Calculated properties

Formula & Space group & Case & experimental value & Method & Result \\
\hline
cubic double perovskite strontium aluminum niobate & - & under biaxial strain of +3% in the (001) plane, other dimensions fixed & - & HSE06+BSE & binding energy of the lowest Q = 0 exciton 0.721 eV; n$_{BSE}$(589 nm) 2.189 \\
Na$_{2}$RbAsF$_{6}$ & Fm$\bar{3}$m, No. 225 & - & - & G0W0+BSE & binding energy of the lowest Q = 0 exciton 1.761 eV; energy of the lowest optically active exciton 3.835 eV; absorption edge at α = 10 μm⁻¹ 3.662 eV; optical reflectivity at a wavelength of 589 nm 4.770 %; n(589 nm) 1.559 \\
monoclinic AlNbO4 & C2/m & +4.5% shear strain between [100] and [010] & - & HSE06+BSE & binding energy of the lowest Q = 0 exciton 1.093 eV; energy of the lowest optically active exciton 4.510 eV; n$_{BSE}$(589 nm) 2.077 \\
N & P-1 & -1.5% uniaxial strain along [010] & unstrained N2 (solid): refractive index 1.22 (4 K) & HSE06+BSE & binding energy of the lowest Q = 0 exciton 5.918 eV; energy of the lowest optically active exciton 7.550 eV; n$_{BSE}$(589 nm) 1.415 \\